With r2SCAN, we obtain for orthorhombic Al3CuTi2W10 (#42) a first-shell Cu bond distance (max.) of 2.787 Å.